DFT results

- U(PO4)Cl [Cmcm]: r²SCAN+U (remark: without LO-TO splitting) highest zone-center phonon frequency 1092 cm⁻¹
- SrMnPtO₆ [P312, trigonal]: DFT-r2SCAN (remark: without LO-TO splitting) highest zone-center phonon frequency 673 cm⁻¹